Computed values

melt-quenched amorphous InGaZnO4 (quench rate 270 K/ps), Ga atom (bonded to 4 O; 2.98 Å from the defect) at interstitial H (charge +1; as a hydroxyl; nearest metals In at 2.5 Å, Zn at 2.5 Å, Zn at 2.7 Å, Zn at 2.7 Å and In at 2.7 Å); HSE06 on r²SCAN geometries (remark: such values missed their lab check; a learned potential made the glass); quadrupole coupling C_Q of ⁷¹Ga 20.9 MHz